## Pb2SnSeTe2(11-20) surface in P3m1, no. 156, slab thickness = 4.4 Å
DFT (r2SCAN) results
ionization potential (IP): 4.9 eV

## Mg2HgS3(010) surface in Fdd2, no. 43, slab thickness = 12.1 Å
optB88-vdW results
ionization potential (IP): 6.5 eV

## K2Sn3Te5 in C2/m, (100) surface, 20.4 Å film
BEEF-vdW results
ionization potential (IP): 4.1 eV

## Ge2HfTiO6(11-20) surface in R3m, no. 160, slab thickness = 8.4 Å
hybrid DFT (HSE06) results
ionization potential (IP): 4.7 eV